Computed values

| Compound | System | Theory | N(E) within ~0.4 eV of EF [states/eV per atom] |
|---|---|---|---|
| ordered NbS0.5Te1.5 | 2D sheet | GGA-PBE | 0.684 |